P in place of one Ti atom 5.1 Å below the Si/Ti-terminated Ti5Si3(0001) surface, P relaxes off the site
functional: r²SCAN+rVV10 on rescaled rev-vdW-DF2 geometries
remark: the same calculation in rev-vdW-DF2 missed its lab check on pure metals; the slab may have a lower magnetic state
substitutional impurity formation energy (μ_P set by gaseous PH<sub>3</sub> minus 3/2 H<sub>2</sub>, μ_Ti by bulk solid Ti): 1.17 eV

reaction Ti(CH3)(Cp)* → Ti(Cp)* + CH3* on Si-terminated C49-TiSi2(021) (axes a < c < b)
functional: harmonic transition-state theory on RPBE//rev-vdW-DF2
log10 of the rate constant of the forward reaction in s⁻¹ at 200 °C: 10.3
log10 of the rate constant of the forward reaction in s⁻¹ at 300 °C: 10.7
log10 of the rate constant of the forward reaction in s⁻¹ at 400 °C: 11.0
log10 k<sub>b</sub> (s⁻¹ per site, unit coverages) at 300 °C: -1.3